Computed values

- WMo7Ir5Pt3 (Pm): MACE-MPA-0 (machine-learned potential) (remark: without LO-TO splitting) highest zone-center phonon frequency 218 cm⁻¹